First-principles data

| crystal | space group | system | theory | remark | highest optical phonon frequency at Γ [1/cm] |
|---|---|---|---|---|---|
| B1 YAs | - | on the lattice of NpAs | DFT (PBEsol) | without LO-TO splitting | 199 |
| UCoGa5 | P4/mmm | +3% uniaxial strain along [001], other dimensions held | PET-OMat-S (machine-learned potential) | without LO-TO splitting | 233 |
| FeCo9Zn2 | P4/mmm | - | PET-OMat-S (machine-learned potential) | without LO-TO splitting | 263 |
| Ag2CaSiSSe3 | Cm | - | MACE-MPA-0 (machine-learned potential) | without LO-TO splitting | 450 |
| Ni4Re | I4/m | - | PET-OMat-S (machine-learned potential) | without LO-TO splitting | 273 |
| PbMgF4 | Cmcm | - | DFT (PBEsol) | without LO-TO splitting | 609 |
| MnPt4Ni5 | P4/m | - | SevenNet-0 (machine-learned potential) | without LO-TO splitting | 243 |
| MnFe8Pt3 | P2/m | - | PET-OMat-S (machine-learned potential) | not the ground state; without LO-TO splitting | 259 |
| Ca2YO3 | P-3m1 | - | DFT (PBEsol) | without LO-TO splitting | 442 |
| CuIn2SbSe2 | I-4m2 | - | DFT (PBEsol) | without LO-TO splitting | 199 |
| Sr6CSeCl6 | P4/mmm | - | SevenNet-0 (machine-learned potential) | without LO-TO splitting | 428 |
| Nb3Ag | P4/nmm | - | DFT (PBEsol) | without LO-TO splitting | 229 |